Computed values

Within r2SCAN meta-GGA, V_O near the a-ZrO$_{2}$/a-Al$_{2}$O$_{3}$ interface (site in the amorphous ZrO$_{2}$ film, 5.6 Å off interface 2, CN = 3 (Zr)) (remark: one site in one model; a nearby site is lower; a lower state of another sort isn't counted; the same calculation in HSE06 missed its lab check) is found to have a (+1/0) charge transition level above the a-ZrO$_{2}$ VBM of 3.02 eV.